Simulation summary

compound, space group, system, theory, energy of substitution [eV]
monoclinic SiC, "Cm, No. 8", "Si-site B (site 3 of 4), sublattice concentration 1/16", DFT (PBEsol), 1.65